Simulation summary

aminated m-HfO2(001) slab carrying bridge-bonded NH2 (3.8 nm⁻²) and bridge-bonded OH (3.8 nm⁻²), MoCl5 adsorbed, 1.06 nm² surface unit cell by transition-state theory on rev-vdW-DF2//r2SCAN+rVV10 (remark: not checked against measurements; the adsorbed molecule has a nearly broken bond; the slab has a lower form) => Arrhenius E_des for intact molecular desorption at 250 °C 1.43 eV, log10 of the first-order rate constant for molecular desorption in s⁻¹ at 150 °C 1.6, log10 of the first-order rate constant for molecular desorption in s⁻¹ at 250 °C 4.9, log10 of the first-order rate constant for molecular desorption in s⁻¹ at 350 °C 7.1, log10 of the first-order rate constant for molecular desorption in s⁻¹ at 450 °C 8.6
Ru(EtCp)(NC4H4)-exposed amorphous Ta2O5 (4.7 OH·nm⁻²) carrying O-Ru(EtCp)* from reaction with O-H*, with pyrrole released, H2 adsorbed, 1.27 nm² surface unit cell by transition-state theory on HSE06-D3(BJ)//r2SCAN+rVV10 (remark: not checked against measurements; one patch of a glass that a learned potential made; the slab has a lower form) => Arrhenius E_des for intact molecular desorption at 250 °C 0.28 eV, log10 of the first-order rate constant for molecular desorption in s⁻¹ at 150 °C 12.1, log10 of the first-order rate constant for molecular desorption in s⁻¹ at 250 °C 12.7
bare Mo(110), MoF6 adsorbed on a full inhibitor layer of butanethiol (bound by BuSH → C4H9S* + ½ H2; 5.9 per nm²), 1.54 nm² cell by transition-state theory on rev-vdW-DF2//r2SCAN+rVV10 (remark: not checked against measurements; each molecule is taken to wait as the bound ion; the adsorbed precursor is ionized, so this holds only at about one per cell; with estimated vibrations) => Arrhenius E_des for intact molecular desorption at 400 °C 1.13 eV, log10 of the first-order rate constant for molecular desorption in s⁻¹ at 250 °C 4.4, log10 of the first-order rate constant for molecular desorption in s⁻¹ at 400 °C 6.9, log10 of the first-order rate constant for molecular desorption in s⁻¹ at 550 °C 8.4
pristine TiN(100), (1,3-cyclohexadiene)(p-cymene)ruthenium adsorbed on a full inhibitor layer of aniline (bound by aniline → C6H6N* + ½ H2; 4.5 per nm²), less one molecule per cell,, 1.78 nm² surface unit cell by transition-state theory on rev-vdW-DF2//r2SCAN+rVV10 (remark: not checked against measurements; its electronic state is in doubt; with estimated vibrations) => Arrhenius E_des for intact molecular desorption at 250 °C 0.71 eV, log10 of the first-order rate constant for molecular desorption in s⁻¹ at 150 °C 10.5, log10 of the first-order rate constant for molecular desorption in s⁻¹ at 250 °C 12.1
bare W(110) slab, MoF6 adsorbed on a full inhibitor layer of butanal (bound by butanal → C4H7O* + ½ H2; 4.0 per nm²), less one molecule per cell,, 1.48 nm² surface unit cell by transition-state theory on optB88-vdW//r2SCAN+rVV10 (remark: not checked against measurements; with estimated vibrations) => Arrhenius E_des for intact molecular desorption at 400 °C 2.78 eV, log10 of the first-order rate constant for molecular desorption in s⁻¹ at 250 °C -10.3, log10 of the first-order rate constant for molecular desorption in s⁻¹ at 400 °C -4.3, log10 of the first-order rate constant for molecular desorption in s⁻¹ at 550 °C -0.5
distorted cubic TaN(100), bare, MoCl5 adsorbed on a full inhibitor layer of 3-hexyne (bound by hexyne → C6H9* + ½ H2; 3.2 per nm²), less one molecule per cell,, 1.54 nm² surface unit cell by transition-state theory on rev-vdW-DF2//r2SCAN+rVV10 (remark: not checked against measurements; its electronic state is in doubt; the ideal slab's distortion is peculiar to this cell; with estimated vibrations) => Arrhenius E_des for intact molecular desorption at 400 °C 5.66 eV, log10 of the first-order rate constant for molecular desorption in s⁻¹ at 250 °C -34.9, log10 of the first-order rate constant for molecular desorption in s⁻¹ at 400 °C -22.7, log10 of the first-order rate constant for molecular desorption in s⁻¹ at 550 °C -15.0
Ru(0001) surface covered by disordered RuO2 with 3.8 OH/nm² (Ru native-oxide model), (cyclopentadienyl)trimethoxohafnium adsorbed, 1.57 nm² surface unit cell by transition-state theory on rev-vdW-DF2//r2SCAN+rVV10 (remark: not checked against measurements; includes a change of the surface's moments; includes a rearrangement of the surface; its electronic state is in doubt; one patch of a glass that a learned potential made) => Arrhenius E_des for intact molecular desorption at 250 °C 1.87 eV, log10 of the first-order rate constant for molecular desorption in s⁻¹ at 150 °C 0.8, log10 of the first-order rate constant for molecular desorption in s⁻¹ at 250 °C 5.1, log10 of the first-order rate constant for molecular desorption in s⁻¹ at 350 °C 7.9, log10 of the first-order rate constant for molecular desorption in s⁻¹ at 450 °C 10.0
a-SiO2 (4.1 OH/nm²), tricarbonyl(trimethylenemethane)ruthenium adsorbed on a full inhibitor layer of (dimethylamino)dimethyl(octyl)silane (bound by SiMe2(nOct)(NMe2) + H* → SiC10H23* + C2H7N; 2.8 per nm²), 1.45 nm² surface unit cell by transition-state theory on HSE06-D3(BJ)//r2SCAN+rVV10 (remark: not checked against measurements; one patch of a glass that a learned potential made; the slab has a lower form; with estimated vibrations) => Arrhenius E_des for intact molecular desorption at 250 °C 0.63 eV, log10 of the first-order rate constant for molecular desorption in s⁻¹ at 150 °C 10.0, log10 of the first-order rate constant for molecular desorption in s⁻¹ at 250 °C 11.5, log10 of the first-order rate constant for molecular desorption in s⁻¹ at 350 °C 12.4
amorphous MoO3 with an OH density of 4.1 nm⁻², as a model of native Mo oxide, (2,4-dimethylpentadienyl)(ethylcyclopentadienyl)ruthenium adsorbed, 1.46 nm² surface unit cell by transition-state theory on rev-vdW-DF2//r2SCAN+rVV10 (remark: not checked against measurements; an electron probably moves on adsorption; its electronic state is in doubt; one patch of a glass that a learned potential made; the adsorbed molecule is an ion) => Arrhenius E_des for intact molecular desorption at 250 °C 1.19 eV, log10 of the first-order rate constant for molecular desorption in s⁻¹ at 150 °C 3.3, log10 of the first-order rate constant for molecular desorption in s⁻¹ at 250 °C 6.1, log10 of the first-order rate constant for molecular desorption in s⁻¹ at 350 °C 7.9, log10 of the first-order rate constant for molecular desorption in s⁻¹ at 450 °C 9.2
bare C54-TiSi2(001), H2O adsorbed on a full inhibitor layer of ethanol (bound by EtOH → C2H5O* + H*; 5.1 per nm²), 1.57 nm² cell by transition-state theory on r2SCAN+rVV10 (remark: this method missed its lab check on layers' densities and losses; the reference surface relaxed to a lower form; the slab has a lower form) => Arrhenius E_des for intact molecular desorption at 250 °C 0.36 eV, log10 of the pre-exponential factor for molecular desorption in s⁻¹ at 250 °C 15.6, log10 of the first-order rate constant for molecular desorption in s⁻¹ at 150 °C 11.3, log10 of the first-order rate constant for molecular desorption in s⁻¹ at 250 °C 12.1, log10 of the first-order rate constant for molecular desorption in s⁻¹ at 350 °C 12.7, log10 of the first-order rate constant for molecular desorption in s⁻¹ at 450 °C 13.0
(0001) face of ruthenium with atomic oxygen adsorbed in one of every four hcp hollows (2×2 periodicity), MoCl5 adsorbed, 1.01 nm² surface unit cell by transition-state theory on optB88-vdW//r2SCAN+rVV10 (remark: not checked against measurements) => Arrhenius E_des for intact molecular desorption at 250 °C 3.47 eV, log10 of the first-order rate constant for molecular desorption in s⁻¹ at 150 °C -22.8, log10 of the first-order rate constant for molecular desorption in s⁻¹ at 250 °C -14.9, log10 of the first-order rate constant for molecular desorption in s⁻¹ at 350 °C -9.6, log10 of the first-order rate constant for molecular desorption in s⁻¹ at 450 °C -5.7
(0001)-oriented β-Si3N4 surface exposing 6.0 Si-H sites/nm² and 6.0 NH sites/nm², bis(cyclopentadienyl)ruthenium adsorbed, 1.50 nm² surface unit cell by transition-state theory on rev-vdW-DF2//r2SCAN+rVV10 (remark: not checked against measurements) => Arrhenius E_des for intact molecular desorption at 250 °C 0.44 eV, log10 of the first-order rate constant for molecular desorption in s⁻¹ at 150 °C 11.4, log10 of the first-order rate constant for molecular desorption in s⁻¹ at 250 °C 12.4, log10 of the first-order rate constant for molecular desorption in s⁻¹ at 350 °C 13.1